First-principles data

We ran LAK on r2SCAN geometries on a Ga atom (neighbours O at 1.84, 1.86 and 1.87 Å; H at 1.52 Å; nearest metal Ga at 3.18 Å; 1.52 Å from the defect) at an O vacancy holding two H (charge 0; as two H on metals; the missing O was bonded to 3 Ga; nearest metals Ga at 1.9 Å, Ga at 2.2 Å, Ga at 2.6 Å, Ga at 2.7 Å and Ga at 2.9 Å) in amorphous Ga2O3 (remark: such values missed their lab check; a learned potential made the glass) and found that its quadrupole interaction constant C_Q of the ⁷¹Ga nucleus is -22.2 MHz and its η (EFG) is 0.09. We ran r²SCAN on a Ga atom (bonded to 4 O; 3.43 Å from the defect) at interstitial H (charge -1; as H on metal; nearest metals Ga at 1.6 Å, Ga at 2.1 Å, In at 3.1 Å, Ga at 3.3 Å and Ga at 3.4 Å) in amorphous oxide with a metal composition of In:Ga:Zn = 1:4:1 (remark: such values missed their lab check; a learned potential made the glass; usually not the lowest form at this charge; includes a lasting rearrangement of the glass) and found that its quadrupole interaction constant C_Q of the ⁷¹Ga nucleus is 12.7 MHz and its η (EFG) is 0.57. When a Ga atom (bonded to 5 O; to 4 O without the defect; 2.45 Å from the defect) at interstitial H (charge +1; as a hydroxyl; nearest metals Ga at 2.4 Å, Ga at 2.4 Å, Ga at 2.5 Å, Ga at 2.9 Å and Zn at 3.1 Å) in a-Ga-Zn-O (cation ratio Ga:Zn = 5:1) is calculated with LAK on r2SCAN geometries (remark: such values missed their lab check; a learned potential made the glass), the quadrupole interaction constant C_Q of the ⁷¹Ga nucleus is 19.1 MHz. When a Ga atom (bonded to 4 O; 2.94 Å from the defect) at interstitial H (charge -1; as H on metal; nearest metals Ga at 1.6 Å, Ga at 2.5 Å, Zn at 2.6 Å, Ga at 2.9 Å and Ga at 3.1 Å) in amorphous Ga-Zn oxide (Ga:Zn = 2:1) is calculated with r²SCAN (remark: such values missed their lab check; a learned potential made the glass; usually not the lowest form at this charge; the sign means little, as η is near 1), the quadrupole interaction constant C_Q of the ⁷¹Ga nucleus is 13.3 MHz and the η (EFG) is 0.96. When a Ga atom (bonded to 4 O at 1.83 to 1.89 Å) in a-In-Ga-O (cation ratio In:Ga = 1:5) (defect-free, quenched sample 5) is calculated with HSE06 on r2SCAN geometries (remark: such values missed their lab check; a learned potential made the glass; the sign means little, as η is near 1), the quadrupole interaction constant C_Q of the ⁷¹Ga nucleus is 9.6 MHz.